Crystal & Case & Method & Remark & Result \\
\hline
hexagonal GaN & Ca–In complex (Ca_Ga–In_Ga), charge +1, spin 1, about Cs symmetry, nucleus: N with 4 Ga at 1.93 to 1.95 Å, 2.89 Å from the atom with the most spin, mean of 2 alike & r2SCAN on HSE06 geometries & - & quadrupolar coupling constant CQ for nitrogen-14 0.35 MHz; Voronoi spin population of the atom 0.067 electrons \\
2H-AlN & Ca–Y complex (Ca_Al–Y_Al), charge +1, spin 1, about Cs symmetry, nucleus: N with 4 Al at 1.85 to 1.90 Å, 2.79 Å from the atom with the most spin, mean of 2 alike & PBEsol on HSE06 geometries & the sign means little, as η is near 1 & quadrupolar coupling constant CQ for nitrogen-14 0.18 MHz \\